First-principles data

HISS predicts that Ca<sub>2</sub>PN<sub>3</sub>(001) surface (Cmce) (thickness t = 11.2 Å) has an electron affinity of 1.18 eV.
r²SCAN predicts that Sn<sub>5</sub>STe<sub>4</sub>(11-20) surface (R-3m) (thickness t = 8.8 Å) has a calculated band gap E<sub>g</sub> of 0.74 eV.
GGA-PBEsol predicts that Cs2CuMnI6 (I4/mmm) has a Debye characteristic temperature from elastic data of 122.7 K.
TM gives Mg<sub>4</sub>Pd<sub>5</sub>Bi(101) surface (P4/mmm) (thickness t = 9.5 Å) a density of states within about 0.2 eV of the Fermi energy of 0.460 states/eV per atom.